DFT results

formula	symmetry	case	functional	remark	result
PtSeTe(001) slab	P21/m, monoclinic	13.6 Å thin film	rev-vdW-DF2	doubtful: it includes the strain energy of another functional's geometry	surface formation energy 0.85 J/m^2
Ti3Sn2N5(100) slab	C2/m, monoclinic	15.0 Å thin film	r²SCAN	doubtful: it includes the strain energy of another functional's geometry	surface formation energy -1.26 J/m^2
Ti2Mn2NiRuAl2	P-4m2, tetragonal	-	r²SCAN	-	mean density of states in a window of roughly ±0.4 eV centred on E_F 0.521 states/eV per atom; spin polarization near E_F -28.65 %; maximum spin magnetic moment on a single atom 3.579 Bohr magnetons
Hf6TiN7	R-3m, rhombohedral	O(N) center (site 2 of 4), 14.3% O doping	r²SCAN	-	a-axis lattice constant 3.177 Å; c-axis length 54.53 Å; average distance from the impurity site to the 6 nearest atoms 2.330 Å; change in average atomic volume 0.288 %
LaCu2InO4	P-3m1	(11-20) surface, 9.0 Å film	r²SCAN	-	electron affinity 3.19 eV
Hf2AlN(11-20) slab	R-3m, rhombohedral	7.9 Å thin film	r²SCAN	-	mean density of states in a window of roughly ±0.2 eV centred on E_F 0.477 states/eV per atom
Al2PAs	P-1	-	SCAN+rVV10	-	mean density of states in a window of roughly ±0.4 eV centred on E_F 0.179 states/eV per atom
AmCl3(0001) slab	P63/m, hexagonal	8.2 Å thin film	HSE03	-	maximum spin magnetic moment on a single atom 5.799 Bohr magnetons
MnNiZn6	P4/mmm, tetragonal	Co(Ni) center, 1 of 4 replaced	r²SCAN	-	a-axis lattice constant 5.340 Å; c-axis length 3.705 Å; average distance from the impurity site to the 12 nearest atoms 2.645 Å; change in average atomic volume 0.251 %
B19 WIr(001) slab	Pmma, orthorhombic	14.4 Å thin film	LDA	doubtful: it includes the strain energy of another functional's geometry	surface formation energy 2.97 J/m^2
NaRhS2	P-3m1	-	GW (G0W0@r2SCAN)	-	theoretical minimum direct band gap 1.854 eV
RhPt2Ga2(10-10) slab	P-3m1, trigonal	10.7 Å thin film	r²SCAN	-	electron work function 4.68 eV
W2Ga2Al7	C2/m, monoclinic	-	HSE	-	mean density of states in a window of roughly ±0.4 eV centred on E_F 0.261 states/eV per atom
Hf4O	Pm-3m, cubic	neutral V(O) center, Hf-rich limit, 40-atom supercell	vdW-DF3-opt1	doubtful: it includes the strain energy of another functional's geometry	defect formation enthalpy ΔH_f 0.42 eV
Sr5Al5Sn	P-6m2, hexagonal	neutral B(i) center, calculated in a cell of 44 atoms	GGA-PBEsol	-	mean density of states in a window of roughly ±0.4 eV centred on E_F 0.386 states/eV per atom
CsAc2F7	Cmmm, orthorhombic	-	r²SCAN	doubtful	hole conductivity effective mass (directional harmonic mean) 1.750 mₑ